formula & case & theory & remark & result \\
\hline
transfer of one iodine atom from CH$_{3}$CH$_{2}$I* to the surface, leaving C$_{2}$H$_{5}$*, on Mo(110) initially covered with 2.3 EtCp groups/nm² & simulation cell of 1.75 nm² in the surface plane & optB88-vdW//rev-vdW-DF2 & the same calculation in rev-vdW-DF2 missed its lab check on clean surfaces' barriers; the barrier may be too high, as the path starts above the reactants' lowest state; the barrier may be too low, as DFT didn't follow the whole path & E$_{a}$ from the adsorbed reactant 0.39 eV; E$_{a}$ of the reverse step, with the products adsorbed apart as the reference 2.16 eV \\
reaction Ru(cod)(CO)3* → Ru(CO)3* + cod* on Ru(0001) precovered with 7.5 O per nm² & 1.59 nm² cell, cod: 1,5-cyclooctadiene & optB88-vdW//rev-vdW-DF2 & the same calculation in rev-vdW-DF2 missed its lab check on clean surfaces' barriers; a ligand is bound by another atom than usual; the barrier may be far too high, as the path may not begin at the reactant's lowest pose; only an estimate, as no saddle converged & E$_{a}$ from the adsorbed reactant 1.73 eV \\